PdPtGe [P4/nmm] by PET-OMAD-S (machine-learned potential) (remark: without LO-TO splitting) -> top zone-centre optical mode 277 1/cm
Cs₃Rb₂AuBi₂ [R3̄m] by DFT-PBEsol (remark: without LO-TO splitting) -> top zone-centre optical mode 140 1/cm
SrGaBi [Pnma] by MACE-MPA-0 (machine-learned potential) (remark: without LO-TO splitting) -> top zone-centre optical mode 162 1/cm
BaMnWO6 [P312] by SevenNet-l3i5 (machine-learned potential) (remark: without LO-TO splitting) -> top zone-centre optical mode 739 1/cm
LaPdBi₂ [P4/nmm] by DFT-PBEsol (remark: without LO-TO splitting) -> top zone-centre optical mode 138 1/cm
FrCuAs [C2/m] by DFT-PBEsol (remark: without LO-TO splitting) -> top zone-centre optical mode 307 1/cm
SrAg4Ge2 [Cmmm] by PET-OMat-S (machine-learned potential) (remark: without LO-TO splitting) -> top zone-centre optical mode 187 1/cm
Hg₃S₂Se [Cmc2₁] by PET-MAD-S 1.6 (machine-learned potential) (remark: without LO-TO splitting) -> top zone-centre optical mode 267 1/cm
Ca₈Ga₂Si [C2/m] by MACE-MPA-0 (machine-learned potential) (remark: without LO-TO splitting) -> top zone-centre optical mode 192 1/cm
Ta₂NbMo₃ [P4/mmm] by PET-OMat-S (machine-learned potential) (remark: without LO-TO splitting) -> top zone-centre optical mode 243 1/cm
BaGaAl [P4/nmm] by MACE-MPA-0 (machine-learned potential) (remark: without LO-TO splitting) -> top zone-centre optical mode 227 1/cm
BaAgSi [P6₃/mmc] by PET-OMAD-S (machine-learned potential) (remark: without LO-TO splitting) -> top zone-centre optical mode 259 1/cm
Ba₃MnSb₂O₆ [P3̄m1] by CHGNet 0.3.0 (machine-learned potential) (remark: without LO-TO splitting) -> top zone-centre optical mode 478 1/cm
Pt₂PdB [Cmcm] by DFT-PBEsol (remark: without LO-TO splitting) -> top zone-centre optical mode 515 1/cm
BaSn₂Te₃ [Pmc2₁] by DFT-PBEsol (remark: without LO-TO splitting) -> top zone-centre optical mode 146 1/cm
Fe₄Pd₅ [I4/mmm] by MEAM (force field) (remark: without LO-TO splitting) -> top zone-centre optical mode 193 1/cm
RhPt2Ni2Al5 [P4/mmm] by DFT-PBEsol (remark: without LO-TO splitting) -> top zone-centre optical mode 399 1/cm
WMo₄Se₁₀ [Cm] by PET-OMat-S+D3(BJ) (machine-learned potential) (remark: without LO-TO splitting) -> top zone-centre optical mode 341 1/cm
CdSbP [C2] by PET-OMAD-S (machine-learned potential) (remark: without LO-TO splitting) -> top zone-centre optical mode 424 1/cm
TiNi2Si2 [P4/nmm] by MACE-MPA-0 (machine-learned potential) (remark: without LO-TO splitting) -> top zone-centre optical mode 411 1/cm
CrNi5Zn4 [P4/mmm] by MACE-MPA-0 (machine-learned potential) (remark: without LO-TO splitting) -> top zone-centre optical mode 249 1/cm
PdAu₄Ag₄ [I4/mmm] by DFT-PBEsol (remark: without LO-TO splitting) -> top zone-centre optical mode 160 1/cm
NiCu₃Al₃ [R3m] by DFT-PBEsol (remark: without LO-TO splitting) -> top zone-centre optical mode 339 1/cm
Ti₂VSe₆ [C2/m] by rVV10 (remark: without LO-TO splitting) -> top zone-centre optical mode 279 1/cm